First-principles data

crystal; symmetry; system; method; result
elemental ruthenium; -; -1.6% biaxial strain in the (10-10) plane; EAM (force field); "E_strained − E_unstrained 17.62 meV/atom; average in-plane stress (σxx + σyy)/2 (tensile > 0) -13.94 GPa"
trigonal Cd4SSe2Te; P3m1, #156; -2% biaxial strain in the (0001) plane; Stillinger-Weber (force field); lowest optical-branch frequency at the BZ center (negative for an imaginary mode) 45.85 1/cm
monoclinic Pt-Ni-Cu-Al compound PtNi4CuAl6; Pm, #6; +1.5% uniaxial strain along [010]; PET-OMat-S (machine-learned potential); volume 13 Å^3/atom
trigonal Si3GeSn2; P3m1, #156; -; GGA-PBE; volume 26 Å^3/atom
monoclinic lead mercury telluride (Pb3Hg2Te5); C2/m, #12; -2.4% biaxial strain in the (100) plane; GGA-PBEsol; volume 30 Å^3/atom
Mg2TiGeO6; R3; -; rigid-ion Morse (force field); bulk modulus 176 GPa
monoclinic lead zirconium titanium oxide (Pb3Zr2TiO9); Pm, #6; -1% biaxial strain in the (001) plane; GGA-PBEsol; "longest O bond length in the first coordination shell 2.219 Å; lattice strain perpendicular to the (001) planes 1.298 %"
NbSeI2; -; two-dimensional (2D) nanosheet; DFT-LDA; VBM depth below vacuum 5.4 eV